## bixbyite indium sesquioxide [Ia3̄, No. 206], F_O-Ga_In pair, ground-state structure at each charge state q
DFT (r2SCAN) results
remark: not checked against measurements
lowest principal value of the elastic dipole (positive if it expands the crystal) (charge +1, Fermi level at the valence band top): -7.5 eV
middle principal value of the elastic dipole (positive if it expands the crystal) (charge +1, Fermi level at the valence band top): -6.3 eV
highest principal value of the elastic dipole (positive if it expands the crystal) (charge +1, Fermi level at the valence band top): -5.9 eV

## O adlayer on θ-CuAl₂(101) (Al/Cu termination), cell cross-section 1.41 nm^2
optB88-vdW//rev-vdW-DF2 results
remark: not checked against measurements; the surface itself rearranges; the thin slab's top layer has slid
mean formation energy per adsorbate (12.8 per nm², against O2(g)): -4.48 eV

## α-aluminium oxide, Ca_Al-Hf_Al pair, charge +1, spin 1/2, about C1 symmetry, nucleus: Al with 6 O at 1.84 to 1.97 Å, 1.87 Å from the atom with the most spin
hybrid DFT (HSE06) results
quadrupole coupling eQVzz/h of ²⁷Al: 1.26 MHz
field-gradient asymmetry η: 0.68
net spin on the atom (in its Voronoi cell): -0.004 electrons
net s spin on the atom (in its PAW sphere): -0.001 electrons
net p spin on the atom (in its PAW sphere): -0.003 electrons
net d spin on the atom (in its PAW sphere): -0.001 electrons

## ligand-exchange pathway from SiHCl(CH₃)₂ + AlH₃ to SiH₂ClCH₃ + AlH₂(CH₃) in the gas phase
transition-state theory with Eckart tunneling on ωB97M-V//ωB97X-D3(BJ) results
remark: not checked against measurements
log10 of the reaction probability per collision (100 °C, high-pressure limit): -16.8
log10 of the reaction probability per collision (200 °C, high-pressure limit): -14.4
log10 of the reaction probability per collision (300 °C, high-pressure limit): -12.7
log10 of the reaction probability per collision (400 °C, high-pressure limit): -11.6

## Y_Hf defect near the interface between amorphous HfO₂ and the amorphous InGaZn₄O₇ beneath it, 5-coordinated site (all O) in amorphous HfO₂, 0.7 Å away from interface 1
hybrid DFT (HSE06) results
remark: one site in one model; involves a charge at which the stack's own anions bond to each other; this method missed its lab check; includes rebonding
mass-weighted displacement ΔQ between the charge states (+1/-1): 12.6 amu^½ Å

## antimony tritelluride (Sb₂Te₃), recoil event initiated on the antimony sublattice, tetradymite structure, PKA bonded to 6 Te, 140-atom supercell at 0 K, r2SCAN+rVV10 lattice, recoil along [-0.49 -0.51 1 -0.26], 24° from the nearest bond direction, impact parameter 1.3 Å with the Te atom 2.9 Å ahead, single trajectory at 13.1 eV recoil energy
HSE06 on r²SCAN geometries results
remark: not checked against measurements
potential energy over the perfect crystal's (at the trajectory's highest frame): 9.39 eV

## amorphous oxide with a metal composition of In:Ga:Zn = 2:1:2, Zn atom (neighbours O at 1.90, 1.94 and 2.06 Å; H at 1.60 Å; nearest metal Ga at 2.93 Å; 1.6 Å from the defect) at interstitial H (charge -1; as H on metal; nearest metals Zn at 1.6 Å, Ga at 1.8 Å, In at 2.8 Å, In at 3.1 Å and In at 3.3 Å)
LAK on r²SCAN geometries results
remark: such values missed their lab check; a learned potential made the glass; usually not the lowest form at this charge; the sign means little, as η is near 1
quadrupole coupling C_Q of ⁶⁷Zn: -21.8 MHz
field-gradient asymmetry η: 0.95

## Si(001) with an overlayer of HfO₂, O atom (bonded to 4 Hf at 2.16 to 2.22 Å; 4.1 Å from the defect's centre; 3.5 Å into the amorphous HfO2 from the interface) at an O vacancy (charge 0; 1.0 Å into the amorphous HfO2 from the interface) in a stack
PBEsol ΔSCF on HSE06 geometries results
remark: atoms' shifts narrowly missed their lab check; one small model of the interface
core-level O 1s binding-energy shift (relative to the mean line inside the amorphous HfO2 without the defect): 0.45 eV
initial-state part of the O 1s shift (relative to the mean line inside the amorphous HfO2 without the defect): 0.54 eV
final-state (screening) part of the O 1s shift (relative to the mean line inside the amorphous HfO2 without the defect): -0.09 eV

## amorphous In-Ga-Zn oxide (In:Ga:Zn = 3:2:1), Ga atom (bonded to 4 O; to 5 O without the defect; 3.74 Å from the defect) at an O vacancy (charge +2; the missing O was bonded to 3 In and 1 Ga; nearest metals In at 2.3 Å, In at 2.4 Å, Ga at 2.4 Å, In at 2.5 Å and Ga at 3.7 Å)
HSE06 on r²SCAN geometries results
remark: such values missed their lab check; a learned potential made the glass
quadrupole coupling C_Q of ⁷¹Ga: -30.3 MHz

## self-trapped holes (a peroxide at charge +2) in amorphous Ga-Zn oxide (Ga:Zn = 1:5)
HSE06 (relaxed in HSE06) results
remark: a learned potential made the glass; not checked against measurements, and a related check on crystals missed
standard deviation over sites at the top of the valence band of the transition level (+2/0): 0.20 eV
standard deviation over sites at the top of the valence band of the transition level (+2/+1): 0.43 eV
standard deviation over sites at the top of the valence band of the transition level above valence band (+2/0): 0.21 eV
standard deviation over sites at the top of the valence band of the transition level above valence band (+2/+1): 0.44 eV

## quartz-type germanium oxide, Mgᵢ migration, path: the lowest for long-range travel along one line, charge +2
hybrid DFT (HSE06) results
remark: not checked against measurements
migration barrier: 0.08 eV

## (0001) surface of β-Si₃N₄ bearing 6.0 NH₂ and 6.0 NH per square nanometer, band of the skeletal bend at CH bonded to two C and Ru (mixed with the antisymmetric Ru-C stretch of CH bonded to two C and Ru; one mode per cell) at the reacting site after the step N-H* + Ru(EtCp)(dmpd) → N-Ru(EtCp)* + Hdmpd (dmpd = 2,4-dimethylpentadienyl), supercell cross-section 1.5 nm²
r²SCAN+rVV10 results
remark: not checked against measurements; the product may have lower forms
infrared intensity (per cell, field normal to the surface): 0.7 km/mol

## the aqueous reaction H2O + Si(OH)3(CH2F) → CH3F + Si(OH)4, undissociated molecules at 1 mol/L in pure water, no explicit solvent
r²SCAN-D4/SMD//B3LYP-D4 results
remark: checked against only a few measurements
Gibbs energy of reaction at 25 °C: -125.3 kJ/mol

## fluorite calcium difluoride, Vac_F-Vac_F pair, charge 0, atom: F with 4 Ca at 2.33 to 2.41 Å, 2.6 Å from the defect
DFT (r2SCAN) results
remark: leaves out electrons in basins with no nucleus
Bader charge of F (ground state): -0.87 e
change in the Bader charge of F (from the perfect crystal): -0.02 e

## hydroxylated hexagonal La2O3(0001), with 10.0 OH per nm², surface O atom (bonded to H and 2 La, and to Zr of the adsorbate; donating an H bond to O; level with the adsorbate-free surface's top heavy atom; one of 2 alike) beside the adsorbed product of the step O-H* + ZrCl4 → O-ZrCl3* + HCl, coverage 0.83 per nm²
HSE06 ΔSCF on r²SCAN+rVV10 geometries results
remark: its lab check passed, but had no case like this; one of several forms of this termination; the surface is metastable, as it has a lower form; the product may have lower forms; a little less sure, as it converged slowly
core-level O 1s binding energy (from the vacuum level of the adsorbate-free surface, calibrated to one measured line): 534.63 eV

## gas-phase dissociation MnCp(CO)(NCMe)⁺ → Mn(CO)(NCMe) + Cp⁺, NCMe: acetonitrile
ωB97M-V//ωB97X-D3(BJ) results
remark: not checked against measurements; a ground state's spin is unsure; spin-contaminated
dissociation energy at 0 K: 6.27 eV

## clean monoclinic HfO₂(001) surface, F atom (bonded to 2 Hf of the surface) of reacted MoF6 (split into F4Mo (on Hf and O) and 2 × F (on Hf)), at a coverage of 0.95/nm²
HSE06 ΔSCF on r²SCAN+rVV10 geometries results
remark: not checked against measurements; the surface is metastable, as it has a lower form; other products may be lower
core-level F 1s binding-energy shift (relative to F bonded to Mo in gaseous MoF6): -3.04 eV

## V_O near the interface of orthorhombic HfO₂ with its (100) face on amorphous SiO₂, 4.5 Å into orthorhombic HfO₂ from interface 1, site bonded to 3 Hf
hybrid DFT (HSE06) results
remark: one site in one model
net spin moment (charge state +1): 1 μB
shortest distance across the vacancy, Hf-Hf (charge state +1): 3.66 Å
largest Hirshfeld spin of one atom, on Hf (charge state +1): 0.27 μB

## amorphous SiO₂ with 4.1 OH/nm², band of the symmetric Si-Cl stretch of Cl bonded to Si (one mode per cell) at the reacting site after the step O-H* + SiHCl3 → O-SiHCl2* + HCl, supercell cross-section 1.5 nm²
DFT-PBEsol results
remark: one small patch, and a learned potential made the glass; the product may have lower forms
mean length of the stretching bonds: 2.057 Å

## magnesia (MgO) [Fm3̄m, No. 225], Sc_Mg-Vac_O pair, charge 0, spin 1/2, about C2v symmetry, nucleus: Mg with 5 O at 2.07 to 2.13 Å, 2.94 Å from the atom with the most spin, mean of 2 alike
PBEsol on HSE06 geometries results
quadrupole coupling eQVzz/h of ²⁵Mg: -0.82 MHz
net spin on the atom (in its Voronoi cell): 0.015 electrons

## one Al atom on free-standing pristine monolayer 1H-WSe2, at 4% biaxial tension
HSE06+rVV10 on r²SCAN+rVV10 geometries results
remark: the same calculation in r2SCAN+rVV10 missed its lab check; at its deepest site the atom has taken the place of one W, which it pushed off
binding energy (at its deepest site, against the free atom, positive if bound): 2.17 eV

## homogeneous gas-phase protolytic reaction between Ta(CH₃)₂(OH)Cl₂ and H₂O producing Ta(CH₃)(OH)₂Cl₂ and CH₄
CCSD(T)//ωB97X-D3(BJ) results
remark: the same calculation in ωB97M-V missed its lab check on transition metals' reaction enthalpies
reaction enthalpy at 298 K: -144.4 kJ/mol

## clean TiN(100) slab, W atom (in F5W; bonded to 5 F, and to N of the surface) of the adsorbed product of the step WF6 → WF5* + F*, at a coverage of 0.86/nm²
r²SCAN on r²SCAN+rVV10 geometries results
remark: the program warned about the relaxation's electronic state; the product may have lower forms
Bader charge of W (ground state): 2.43 e
Bader charge of W (with the core hole, counting its charge): 2.13 e
local spin moment of W (ground state): 1.14 μB
local spin moment of W (with the core hole): 1.54 μB
adsorbate's gain of Bader electrons with the core hole (which overstates the charge transfer): 1.16

## monoclinic gallia, In_Ga-S_O pair, charge +1, spin 1/2, on the O site with 3 Ga at a mean 1.91 Å and the Ga site with 6 O at a mean 2.00 Å, about C1 symmetry, nucleus: Ga with 5 O at 1.93 to 2.08 Å and 1 S at 2.34 Å, 2.34 Å from the atom with the most spin
PBEsol on HSE06 geometries results
remark: this charge is never the stable one
quadrupole coupling eQVzz/h of ⁶⁹Ga: -8.23 MHz
net spin on the atom (in its Voronoi cell): 0.002 electrons